Simulation summary

At the ωB97M-V/SMD//B3LYP-D4 with 12 explicit outer waters level, [Cr(NO3)2(H2O)4]+ in water (octahedral, quartet, ligand bound by 2 O; ligand, in any protonation state: nitrate) shows a total intrinsic atomic orbital charge on the outer waters of 0.53 e. According to ωB97M-V/SMD//B3LYP-D4 with 12 explicit outer waters, [Y(C4H3O6)(H2O)5] dissolved in water (square antiprismatic, singlet, ligand bound by 1 alcohol O and 2 carboxyl O, protonated at alcohol O; ligand, in any protonation state: L-tartrate) has a total intrinsic atomic orbital charge on the outer waters of -0.05 e. According to ωB97M-V/SMD//B3LYP-D4 with 12 explicit outer waters, [Ti(C4H5O6)(OH)2(H2O)2]+ in water (octahedral, singlet, ligand bound by 1 alcohol O and 1 alcohol OH, protonated at carboxyl O ×2 and coordinated alcohol O; ligand, in any protonation state: L-tartrate) has a total intrinsic atomic orbital charge on the outer waters of 0.57 e. According to ωB97M-V/SMD//B3LYP-D4 with 12 explicit outer waters, [Ru(C2H3N3)2(H2O)4]²⁺(aq) (octahedral, singlet, ligand bound by 2 ring N, protonated at ring N ×2; ligand, in any protonation state: 1,2,4-triazole) has a total intrinsic atomic orbital charge on the outer waters of 0.43 e. At the ωB97M-V/SMD//B3LYP-D4 with 12 explicit outer waters level, [Au(C3H2O4)(OH)(H2O)] dissolved in water (square planar, singlet, ligand bound by 2 carboxyl O; ligand, in any protonation state: malonate) shows a total intrinsic atomic orbital charge on the outer waters of 0.10 e. At the ωB97M-V/SMD//B3LYP-D4 with 12 explicit outer waters level, the aqueous [WF3(OH)2(H2O)]⁻ ion (octahedral, triplet) (remark: a species may have a lower form) shows a total intrinsic atomic orbital charge on the outer waters of -0.16 e. At the ωB97M-V/SMD//B3LYP-D4 with 12 explicit outer waters level, [VO(H3SiO4)(H2O)4]+ in water (octahedral, doublet, ligand bound by 1 O, protonated at O ×3; ligand, in any protonation state: silicate) shows a total intrinsic atomic orbital charge on the outer waters of 0.56 e. According to ωB97M-V/SMD//B3LYP-D4 with 12 explicit outer waters, the [Rh(C2H8N2)(H2O)4]3+ cation in aqueous media (octahedral, singlet, ligand bound by 2 amine N; ligand, in any protonation state: ethylenediamine) has a total intrinsic atomic orbital charge on the outer waters of 0.69 e. At the ωB97M-V/SMD//B3LYP-D4 with 12 explicit outer waters level, [Fe(C3H4N2)2(OH)(H2O)3]²⁺(aq) (octahedral, sextet, ligand bound by 2 ring N, protonated at ring N ×2; ligand, in any protonation state: imidazole) shows a total intrinsic atomic orbital charge on the outer waters of 0.45 e. According to ωB97M-V/SMD//B3LYP-D4 with 12 explicit outer waters, [Fe(C10H12N2O8)(OH)]²⁻(aq) (pentagonal bipyramidal, sextet, ligand bound by 2 amine N and 4 carboxyl O; ligand, in any protonation state: ethylenediaminetetraacetate) has a total intrinsic atomic orbital charge on the outer waters of -0.57 e. According to ωB97M-V/SMD//B3LYP-D4 with 12 explicit outer waters, [Pd(C2O4)2]²⁻(aq) (square planar, singlet, ligand bound by 4 carboxyl O; ligand, in any protonation state: oxalate) has a total intrinsic atomic orbital charge on the outer waters of -0.47 e. At the ωB97M-V/SMD//B3LYP-D4 with 12 explicit outer waters level, [Pb(H3SiO4)(OH)(H2O)2] dissolved in water (seesaw, singlet, ligand bound by 1 O, protonated at O ×3; ligand, in any protonation state: silicate) shows a total intrinsic atomic orbital charge on the outer waters of 0.00 e. According to ωB97M-V/SMD//B3LYP-D4 with 12 explicit outer waters, [Pt(CH3N5)(OH)4(H2O)] dissolved in water (octahedral, singlet, ligand bound by 1 ring N, protonated at ring N; ligand, in any protonation state: 5-aminotetrazolate) has a total intrinsic atomic orbital charge on the outer waters of -0.11 e. At the ωB97M-V/SMD//B3LYP-D4 with 12 explicit outer waters level, aqueous [V(C2H5NO2)(OH)(H2O)4]²⁺ (octahedral, triplet, ligand bound by 1 carboxyl O, protonated at amine N; ligand, in any protonation state: glycinate) shows a total intrinsic atomic orbital charge on the outer waters of 0.61 e. According to ωB97M-V/SMD//B3LYP-D4 with 12 explicit outer waters, [Ti(C3H2O4)(H2O)4]+ in water (octahedral, doublet, ligand bound by 2 carboxyl O; ligand, in any protonation state: malonate) has a total intrinsic atomic orbital charge on the outer waters of 0.47 e. According to ωB97M-V/SMD//B3LYP-D4 with 12 explicit outer waters, aqueous [Sn(C2O4)(OH)(H2O)]⁻ (seesaw, singlet, ligand bound by 2 carboxyl O; ligand, in any protonation state: oxalate) has a total intrinsic atomic orbital charge on the outer waters of -0.35 e. At the ωB97M-V/SMD//B3LYP-D4 with 12 explicit outer waters level, [La(C4H5O6)(H2O)8]²⁺(aq) (tricapped trigonal prismatic, singlet, ligand bound by 1 carboxyl O, protonated at alcohol O ×2 and carboxyl O; ligand, in any protonation state: L-tartrate) shows a total intrinsic atomic orbital charge on the outer waters of 0.39 e.